intermetallic Fe4ZnGa (No. 12) was studied in PET-OMat-S (machine-learned potential), where its bulk modulus B_0 equals 139 GPa.

Within DFT-PBEsol, intermetallic Zr4NiZn3 (No. 123) is found to have a bulk modulus B_0 of 124 GPa.

Within MACE-MPA-0+D3(BJ) (machine-learned potential), Lu4S5O3 (Cm) is found to have a bulk modulus B_0 of 79 GPa.

Within DFT-PBEsol, Mg4CoIr3Sn4 (I-42m) is found to have a bulk modulus B_0 of 92 GPa.

Tl5In3Te4 (P3m1) was studied in PET-OMAD-S (machine-learned potential), where its bulk modulus B_0 equals 25 GPa.

Ge7C (No. 215) was studied in DFT (LDA), where its bulk modulus B_0 equals 89 GPa.

Within PET-OMat-S (machine-learned potential), HfTiAsP (No. 187) is found to have a bulk modulus B_0 of 131 GPa.

Ag2AuNTe4 (No. 113) was studied in PET-MAD-S 1.6 (machine-learned potential) (remark: doubtful: it relaxed to a cell whose proportions differ from the given one's by over 8%), where its bulk modulus B_0 equals 52 GPa.